r2SCAN+rVV10 predicts that triclinic C14H13NO6 (No. 2) has a m_e* of 40.00 m₀.
r2SCAN predicts that V12Rh3Ga (Pmmm) has a V–V nearest-neighbor distance of 2.31 angstrom, a nearest-neighbour V–Rh distance of 2.63 angstrom and a nearest-neighbour V–Ga distance of 2.65 angstrom.
r2SCAN+U+rVV10 gives orthorhombic CuClF (No. 59) a mean net atomic charge of Cu from Bader analysis of 1.21 e, a mean net atomic charge of Cl from Bader analysis of -0.46 e and a mean net atomic charge of F from Bader analysis of -0.75 e.
r2SCAN gives La3Mg3Pt2Cu (P-62m) a σ_abs/V for a small spherical nanoparticle in water at λ = 400–700 nm of 25 μm²/μm³ and a σ_abs/V for a small spherical nanoparticle in water at λ = 700–1350 nm of 5.1 μm²/μm³.
r2SCAN+rVV10 predicts that monoclinic Pt2TiS6 (No. 12) has a principal component of the electric field gradient at the titanium site of -1.26 ×10²¹ V/m², a Ti-site field-gradient asymmetry parameter of 0.33, a Ti quadrupolar coupling magnitude of 7.52 MHz and a highest-frequency Ti NQR line of 1.59 MHz.
r2SCAN predicts that Sr2RhPt3Zn4 (P-4m2) has a ⟨V_Bader⟩(Sr) of 17.9 Å^3, a ⟨V_Bader⟩(Rh) of 21.0 Å^3, a ⟨V_Bader⟩(Pt) of 26.4 Å^3 and a ⟨V_Bader⟩(Zn) of 14.2 Å^3.
r2SCAN predicts that triclinic Sc3MoMn8 (No. 1) has a d(log moment)/d(log volume) of 1.14 and a bulk modulus of elasticity of 71.8 GPa.
r2SCAN gives orthorhombic Mg2FeGa3 (No. 63) a magnetic moment at the Mg site of -0.04 μB and a magnetic moment at the Fe site of 2.44 μB.